crystal	space group	case	functional	remark	binding energy of the complex for Mg(Hf)[0] + Y(Hf)[-] ⇌ (Mg(Hf)–Y(Hf))[-] (positive if bound) [eV]
o-HfO2	Pca2_1	magnesium substituting for hafnium next to yttrium substituting for hafnium	PBE0	the host may rearrange around Mg_Hf(0)	0.74